Calculated properties

Calculations on Te2AsPSe (C2/m) with rVV10 (remark: doubtful: the cell and its end members may not have kept one structure) yield a mixing energy relative to Te₂As₂Se and Te₂P₂Se in the R3̄m structure of 5.954 meV per atom.